r²SCAN+SOC gives Nb3V4 (I4/mmm, tetragonal) an electronic DOS in a window of about ±0.2 eV centered on the Fermi energy of 1.612 states/eV per atom.
DFT (r2SCAN) gives Ti4N (Cmmm, orthorhombic) an electronic DOS in a window of about ±0.2 eV centered on the Fermi energy of 0.581 states/eV per atom.
DFT-LDA predicts that Hf3C2N (I4/mmm, tetragonal) has an electronic DOS in a window of about ±0.2 eV centered on the Fermi energy of 0.195 states/eV per atom.
hybrid DFT (HSE06) predicts that NbGa (Cmcm) has an electronic DOS in a window of about ±0.2 eV centered on the Fermi energy of 0.186 states/eV per atom, an average Fermi velocity of 4.967 10⁵ m/s, an isotropic shear modulus μ (Hill approximation) of 74.59 GPa, a polycrystalline Young's modulus (Hill) of 195.3 GPa, a ν_VRH of 0.309 and a longitudinal sound velocity vl (polycrystalline) of 5.724 km/s.
DFT (PBEsol) predicts that L10 IrTa has an electronic DOS in a window of about ±0.2 eV centered on the Fermi energy of 0.723 states/eV per atom, an average Fermi velocity of 6.476 10⁵ m/s, an isotropic shear modulus μ (Hill approximation) of 121.6 GPa, a polycrystalline Young's modulus (Hill) of 321.2 GPa, an elastic modulus C11 of 489.7 GPa and an elastic modulus C12 of 167.3 GPa.
DFT (r2SCAN) gives GaTiHfC (P-3m1, trigonal) an electronic DOS in a window of about ±0.2 eV centered on the Fermi energy of 0.309 states/eV per atom.
DFT (PBEsol) predicts that PbMoY (P4/nmm, tetragonal) (using the YMoGe cell parameters) has an electronic DOS in a window of about ±0.2 eV centered on the Fermi energy of 0.807 states/eV per atom.
DFT (r2SCAN) predicts that NbHfSi2C4 (P3m1, trigonal) has an electronic DOS in a window of about ±0.2 eV centered on the Fermi energy of 0.361 states/eV per atom.
r²SCAN+rVV10 gives CdPt3 (P-6m2, hexagonal) an electronic DOS in a window of about ±0.2 eV centered on the Fermi energy of 1.025 states/eV per atom and an average Fermi velocity of 3.999 10⁵ m/s.
DFT (PBEsol) gives Ti2Ge (I4/mmm, tetragonal) an electronic DOS in a window of about ±0.2 eV centered on the Fermi energy of 0.682 states/eV per atom, an average Fermi velocity of 2.263 10⁵ m/s, a Drude ħω_p (rms average over x, y and z) of 2.577 eV, an unscreened plasma energy in the basal plane of 2.208 eV, a ħω_p,c of 3.189 eV and a (ρλ)_avg over directions of 21.71 10⁻¹⁶ Ω m².
DFT (PBEsol) predicts that CaSi3Ge (Fmm2, orthorhombic) has an electronic DOS in a window of about ±0.2 eV centered on the Fermi energy of 0.347 states/eV per atom, a Drude ħω_p (rms average over x, y and z) of 6.605 eV and a (ρλ)_avg over directions of 11.95 10⁻¹⁶ Ω m².
hybrid DFT (HSE06) predicts that Sr3AuN (Pm-3m) has an electronic DOS in a window of about ±0.2 eV centered on the Fermi energy of 0.447 states/eV per atom, an isotropic shear modulus μ (Hill approximation) of 23.45 GPa, a polycrystalline Young's modulus (Hill) of 59.52 GPa, an elastic modulus C11 of 83.48 GPa, an elastic modulus C12 of 22.64 GPa and an elastic modulus C44 of 19.69 GPa.
DFT (r2SCAN) predicts that Co2EuGe2 (I4/mmm, tetragonal) has an electronic DOS in a window of about ±0.2 eV centered on the Fermi energy of 0.825 states/eV per atom, a spin polarization near the Fermi level of 55.62 % and a highest spin magnetic moment among all atomic sites of 6.774 μB.
optB86b-vdW gives SrCaLa2Cu (P4/mmm) an electronic DOS in a window of about ±0.2 eV centered on the Fermi energy of 1.792 states/eV per atom.
DFT-LDA predicts that PtPd2V (P4/mmm, tetragonal) (ε_biax = -1.6% in the (100) plane) has an electronic DOS in a window of about ±0.2 eV centered on the Fermi energy of 1.115 states/eV per atom, an average Fermi velocity of 2.259 10⁵ m/s, a spin polarization near the Fermi level of 84.92 % and a highest spin magnetic moment among all atomic sites of 1.187 μB.
DFT-LDA gives TiNbAu (P4/nmm) an electronic DOS in a window of about ±0.2 eV centered on the Fermi energy of 0.899 states/eV per atom.
hybrid DFT (HSE06) gives LaZrNi2Ge2 (P-3m1) an electronic DOS in a window of about ±0.2 eV centered on the Fermi energy of 0.350 states/eV per atom.
DFT (r2SCAN) predicts that ThCr2Si2-type Co2SrSi2 (I4/mmm, tetragonal) (ε_biax = +0.5% in the (001) plane) has an electronic DOS in a window of about ±0.2 eV centered on the Fermi energy of 0.366 states/eV per atom, an elastic strain energy of 0.568 meV per atom and a mean in-plane normal stress in the tension-positive convention of 1.067 GPa.
DFT (PBEsol) predicts that Y2Sb (P4/nmm, tetragonal) has an electronic DOS in a window of about ±0.2 eV centered on the Fermi energy of 0.787 states/eV per atom, an isotropic shear modulus μ (Hill approximation) of 39.12 GPa, a polycrystalline Young's modulus (Hill) of 98.29 GPa, an elastic modulus C11 of 105.1 GPa, an elastic modulus C12 of 47.91 GPa and an elastic modulus C13 of 36.96 GPa.
DFT (r2SCAN) gives Sn2Au2MgSr (P-3m1, trigonal) an electronic DOS in a window of about ±0.2 eV centered on the Fermi energy of 0.331 states/eV per atom.
DFT (PBEsol) predicts that Al3AuHf3Si2 (P-62m, hexagonal) has an electronic DOS in a window of about ±0.2 eV centered on the Fermi energy of 0.538 states/eV per atom, an isotropic shear modulus μ (Hill approximation) of 53.08 GPa, a polycrystalline Young's modulus (Hill) of 141.6 GPa, an elastic modulus C11 of 194.0 GPa, an elastic modulus C12 of 124.5 GPa and an elastic modulus C13 of 109.5 GPa.
hybrid DFT (HSE06) gives Al5CuRh4 (P-6m2, hexagonal) (using the Ag4CuAl5 cell parameters) an electronic DOS in a window of about ±0.2 eV centered on the Fermi energy of 0.543 states/eV per atom.
vdW-DF-cx predicts that ZrHfCSe (R3m, rhombohedral) (using the HfZrCS cell parameters) has an electronic DOS in a window of about ±0.2 eV centered on the Fermi energy of 0.097 states/eV per atom.
HISS gives InCu2Rh (I-4m2, tetragonal) (using the RhZn2In cell parameters) an electronic DOS in a window of about ±0.2 eV centered on the Fermi energy of 0.296 states/eV per atom and an average Fermi velocity of 9.049 10⁵ m/s.
MS-PBEl gives AlCuNiZr (F-43m, cubic) (ε_biax = +1.5% in the (001) plane) an electronic DOS in a window of about ±0.2 eV centered on the Fermi energy of 0.452 states/eV per atom, an average Fermi velocity of 3.810 10⁵ m/s, an elastic strain energy of 3.110 meV per atom and a mean in-plane normal stress in the tension-positive convention of 2.617 GPa.
hybrid DFT (HSE06) predicts that Mo6NbHf (P4/mmm, tetragonal) has an electronic DOS in a window of about ±0.2 eV centered on the Fermi energy of 0.495 states/eV per atom.
DFT (PBEsol) gives Hf8CN (Fm-3m, cubic) (using the Ti8CN cell parameters) an electronic DOS in a window of about ±0.2 eV centered on the Fermi energy of 0.691 states/eV per atom.
hybrid DFT (HSE06) predicts that Rh2Y2Sb (Immm, orthorhombic) has an electronic DOS in a window of about ±0.2 eV centered on the Fermi energy of 0.288 states/eV per atom.
hybrid DFT (HSE06) predicts that AlGa3N3P (P3m1, trigonal) has an electronic DOS in a window of about ±0.2 eV centered on the Fermi energy of 0.030 states/eV per atom.
r²SCAN+rVV10 predicts that InLaO (P4/nmm, tetragonal) (remark: doubtful) has an electronic DOS in a window of about ±0.2 eV centered on the Fermi energy of 0.435 states/eV per atom.
AM05 predicts that Au3Ti (P4/mmm, tetragonal) has an electronic DOS in a window of about ±0.2 eV centered on the Fermi energy of 0.754 states/eV per atom and an average Fermi velocity of 4.659 10⁵ m/s.
optB88-vdW gives CuCoWTi (Pmmm, orthorhombic) (uniaxial strain ε = +1% along [001]) an electronic DOS in a window of about ±0.2 eV centered on the Fermi energy of 0.921 states/eV per atom and an average Fermi velocity of 3.687 10⁵ m/s.